DFT results

When AlCpCl adsorbed on Al-terminated γ-TiAl(110) is calculated with rev-vdW-DF2 (remark: some starts fell apart, so it may be short-lived), the shortest bond from adsorbate Al to surface Ti is 2.58 Å, the shortest bond from adsorbate Al to surface Al is 2.77 Å, the shortest bond from adsorbate Cl to surface Al is 2.42 Å, the longest C-C bond length within the adsorbate is 1.45 Å, the longest Al-C bond length within the adsorbate is 2.50 Å and the Al-Cl bond length within the adsorbate is 2.39 Å.